Task: estimate the r2SCAN, from the Fermi surface result for monoclinic Ta2Al3 (space group C2/m, No. 12).
Answer: ⟨ωp⟩ 4.07 eV

Task: estimate the r2SCAN, from the Fermi surface result for orthorhombic Co6Al5Ge (space group Cmmm, No. 65).
Answer: ⟨ωp⟩ 4.44 eV

Q: What does r2SCAN, from the Fermi surface give for rhombohedral Mn3Co4Si (space group R-3m, No. 166)?
A: The ⟨ωp⟩ is 2.72 eV.

Task: estimate the r2SCAN, from the Fermi surface result for tetragonal ZrCo2Si2 (space group I4/mmm, No. 139).
Answer: ⟨ωp⟩ 4.45 eV